{"formula": "Pb2HgCl6", "sg": "I4/mmm", "xc": "DFT (r2SCAN)", "calculated bandgap energy [eV]": 1.1}
{"formula": "MnS", "sg": "P6_3/mmc", "case": "15 GPa", "xc": "DFT (LDA)", "total magnetic moment per atom [μ_B/atom]": 0.0}